{"compound": "a free-standing (111) film of 5 cation layers cut from cubic P-43m HfO2", "system": "at -1.5% biaxial strain, bare, held to its symmetry", "method": "r2SCAN+rVV10", "remark": "not checked against measurements; keeps its phase only while its symmetry is held", "ECN of cation layer 1 from the P+ surface": 6.7, "ECN of cation layer 2 from the P+ surface": 7.5, "ECN of cation layer 3 from the P+ surface": 7.4, "ECN of cation layer 4 from the P+ surface": 7.5, "ECN of cation layer 5 from the P+ surface": 6.7}
{"compound": "a free-standing (110) film of 8 cation layers cut from polar orthorhombic (Pca21) Hf0.5Zr0.5O2", "system": "polar axis c, Hf and Zr in alternate planes, with 3 × (O replaced by 2 F) on each face per 37 Å² cell", "method": "r2SCAN+rVV10", "remark": "not checked against measurements; it may have no barrier to the lower form; only metastable", "ECoN in cation layer 1 from the surface (mean of both sides)": 5.7, "ECoN in cation layer 2 from the surface (mean of both sides)": 6.9, "ECoN in cation layer 3 from the surface (mean of both sides)": 6.85, "ECoN in cation layer 4 from the surface (mean of both sides)": 6.6}
{"compound": "substrate-free ZrO2 film 8 cation layers thick, cut parallel to the (011) plane of the monoclinic P21/c crystal", "system": "with 1 × (O replaced by 2 F) on each face per 38 Å² cell", "method": "r2SCAN+rVV10", "remark": "not checked against measurements", "ECoN in cation layer 1 from the surface (mean of both sides)": 5.7, "ECoN in cation layer 2 from the surface (mean of both sides)": 6.7, "ECoN in cation layer 3 from the surface (mean of both sides)": 6.8, "ECoN in cation layer 4 from the surface (mean of both sides)": 6.7}
{"compound": "(010) slab in vacuum with 3 cation layers cleaved from bulk θ-Al2O3 (space group C2/m)", "system": "indexed on a 11.8 × 2.9 × 5.6 Å cell, bare", "method": "r2SCAN+rVV10", "remark": "not checked against measurements; the film left that phase as it relaxed, and what it became depends on the search", "ECoN in cation layer 1 from the surface (mean of both sides)": 3.7, "ECoN in cation layer 2 from the surface (mean of both sides)": 4.3}
{"compound": "free-standing wurtzite (P6_3mc) AlN(10-10) slab with 6 cation layers", "system": "2×1 cell, with 1 H2O taken up on each face per 31 Å² cell", "method": "r2SCAN+rVV10", "remark": "not checked against measurements", "ECoN in cation layer 1 from the surface (mean of both sides)": 3.8, "ECoN in cation layer 2 from the surface (mean of both sides)": 4.0, "ECoN in cation layer 3 from the surface (mean of both sides)": 4.0}
{"compound": "free-standing rutile (P42/mnm) SnO2(100) slab with 6 cation layers", "system": "2×1 cell, with 2 HF taken up on each face per 30 Å² cell", "method": "r2SCAN+rVV10", "remark": "not checked against measurements", "ECoN in cation layer 1 from the surface (mean of both sides)": 5.9, "ECoN in cation layer 2 from the surface (mean of both sides)": 6.0, "ECoN in cation layer 3 from the surface (mean of both sides)": 6.0}